## PtSSe, sheet, two layers, turned 180°, S over Pt
HSE06 results
theoretical smallest direct gap: 1.744 eV

## indium monoselenide, isolated sheet, bilayer, parallel stacking, Se above a hollow site
LDA results
theoretical smallest direct gap: 0.961 eV

## S1 Te1 W1, isolated sheet, bilayer, 180° twist, S on top of W
HSE06@PBE results
remark: doubtful: the smearing may have much effect on the result
theoretical smallest direct gap: 1.183 eV

## ScSbTe3, sheet, two layers, turned 180°, Te over Sb
HSE06 results
remark: doubtful: the step to a band edge, which was taken from another method's bands, may not hold here
theoretical smallest direct gap: 0.285 eV

## MoTe2, sheet, two layers, parallel, Te over Te
HSE06 results
theoretical smallest direct gap: 1.632 eV

## BiSbSe2Te, sheet, two layers, parallel, Se over Te
LDA results
theoretical smallest direct gap: 0.508 eV

## AsSbSe2Te, sheet, two layers, turned 180°, Se over As
r²SCAN results
remark: doubtful: the k-points may have missed a band edge, or a crossing of bands
theoretical smallest direct gap: 0.699 eV

## ordered InSe0.5S0.5, isolated sheet, bilayer, parallel stacking, S above a hollow site
PBE+D3(BJ) results
theoretical smallest direct gap: 1.221 eV

## bismuth telluride, isolated sheet, bilayer, 0° twist, Te atop Bi
HSE06@PBE results
theoretical smallest direct gap: 1.047 eV

## ordered In0.5Ga0.5Te, isolated sheet, double layer, interlayer rotation 180°, Te–Te eclipsed across the interface
HSE06@PBE results
theoretical smallest direct gap: 1.754 eV

## bismuth sulfide, isolated sheet, bilayer, 180° twist, S on top of Bi
r²SCAN+D3(BJ) results
theoretical smallest direct gap: 1.150 eV

## Ge2 S5 Sb1 Sc1, isolated sheet
HSEsol results
theoretical smallest direct gap: 1.101 eV

## Mo1 S1 Se1, isolated sheet, bilayer, parallel stacking, S above a hollow site
GLLB-SC results
theoretical smallest direct gap: 1.269 eV

## LuTlPI, sheet, two layers, parallel, Tl over Lu
LDA results
theoretical smallest direct gap: 1.870 eV

## indium monosulfide, isolated sheet, parallel bilayer, S-on-S stacking
HSE06 results
theoretical smallest direct gap: 2.449 eV

## Bi1 Sb1 Te3, isolated sheet, double layer, interlayer rotation 180°, Te over a subsurface Te site
LDA (VWN) results
theoretical smallest direct gap: 0.536 eV

## zirconium disulfide, isolated sheet, untwisted bilayer, S over a subsurface S site of the other layer
HSEsol results
theoretical smallest direct gap: 2.492 eV

## molybdenum disulfide, isolated sheet, parallel bilayer, S-on-S stacking
LDA results
theoretical smallest direct gap: 1.843 eV

## Bi1 Sb1 Se3, isolated sheet, untwisted bilayer, Se over a subsurface Se site of the other layer
PBEsol+D3 results
theoretical smallest direct gap: 0.409 eV

## Br1 Ge1 I1, isolated sheet, double layer, interlayer rotation 180°, I–I eclipsed across the interface
LDA results
theoretical smallest direct gap: 2.125 eV

## cadmium bromide, isolated sheet, bilayer, 0° twist, Br atop Cd
GLLB-SC results
theoretical smallest direct gap: 5.132 eV

## GeSc2Se2Te2, sheet
HSE06 results
theoretical smallest direct gap: 1.143 eV

## HfSe2, sheet, two layers, turned 180°, Se over a deeper Se
HSE06+D3(BJ)-ATM results
theoretical smallest direct gap: 2.182 eV

## tin disulfide, isolated sheet, untwisted bilayer, S over a subsurface S site of the other layer
LDA results
theoretical smallest direct gap: 1.562 eV

## tin diselenide, isolated sheet, parallel bilayer, Se-on-Se stacking
HSE06@PBE results
theoretical smallest direct gap: 1.732 eV

## Tl2O, sheet
PBEsol+D3(BJ) results
theoretical smallest direct gap: 0.606 eV

## PbI2, sheet, two layers, parallel, I over I
HSE03 results
theoretical smallest direct gap: 3.188 eV

## ordered In0.5Ga0.5S0.5Se0.5, isolated sheet, bilayer, 0° twist, Se atop S
HSE06+D3(BJ) results
theoretical smallest direct gap: 2.290 eV

## tungsten diselenide, isolated sheet, 180°-twisted bilayer with Se in the hollow position
revPBE results
theoretical smallest direct gap: 1.617 eV

## Mo1 Se1 Te1, isolated sheet
PBE+D3(BJ) results
theoretical smallest direct gap: 1.390 eV

## ordered AlSe0.5S0.5, isolated sheet, bilayer, parallel stacking, Se above a hollow site
GGA-PBE results
theoretical smallest direct gap: 2.519 eV

## ordered In0.5Ga0.5Se0.5Te0.5, isolated sheet, 180°-twisted bilayer with Te in the hollow position
PBE+D3(BJ) results
theoretical smallest direct gap: 1.034 eV